Simulation summary

LiZrRhPb (F-43m, #216), (110) surface, film thickness 9.2 Å; r2SCAN+SOC; surface energy per unit area 1.43 J/m^2
TaWCr2 (Fm-3m), (110) surface, 6.4 Å film; MACE-MPA-0 (machine-learned potential); surface energy per unit area 2.54 J/m^2
PbFCl-type CeOCl (P4/nmm), (100) surface, 6.0 Å film; MACE-MPA-0 (machine-learned potential); surface energy per unit area 0.75 J/m^2
MgCu2SiSe3Te (Cm, #8), (010) surface, film thickness 8.2 Å; HSE06; surface energy per unit area 0.44 J/m^2
BaPtGa (P4/nmm), (100) surface, 4.6 Å film; HSE12s (remark: doubtful: it includes the strain energy of another functional's geometry); surface energy per unit area 0.50 J/m^2
ilmenite ZnSnO3, (10-11) surface, film thickness 17.5 Å; r2SCAN+D3(BJ)-ATM; surface energy per unit area 2.04 J/m^2
PbSn2Te3 (Immm, #71), (100) surface, film thickness 6.7 Å; PBEsol; surface energy per unit area 0.46 J/m^2
Pt2Pd3Cu (P4/mmm, #123), (110) surface, film thickness 3.9 Å; r2SCAN; surface energy per unit area 1.90 J/m^2
Ti2Ta2Nb2C3 (C2/m, #12), (001) surface, film thickness 14.5 Å; r2SCAN (remark: doubtful: it includes the strain energy of another functional's geometry); surface energy per unit area 2.56 J/m^2
ordered Mg0.5Zn2.5Hf2 (P4/mmm, #123), (110) surface, film thickness 9.1 Å; PET-MAD-S 1.6 (machine-learned potential); surface energy per unit area 1.75 J/m^2
TiVCoAl (F-43m, #216), (110) surface, film thickness 10.5 Å; PBEsol; surface energy per unit area 2.38 J/m^2
BaMgAsH (P3m1), (11-20) surface, 6.8 Å film; HISS (remark: doubtful: it includes the strain energy of another functional's geometry); surface energy per unit area 0.77 J/m^2
Ta2MnRu (P4/mmm), (110) surface, 6.5 Å film; PBEsol; surface energy per unit area 2.79 J/m^2
MgIn2Ga2 (P4/mbm, #127), (100) surface, film thickness 7.2 Å; r2SCAN; surface energy per unit area 0.59 J/m^2
Li2SnO3 (Cmc21), (100) surface, 5.0 Å film; PET-MAD-S 1.6 (machine-learned potential); surface energy per unit area 0.73 J/m^2
Au3Cu (Pmmn, #59), (001) surface, film thickness 9.8 Å; r2SCAN; surface energy per unit area 0.95 J/m^2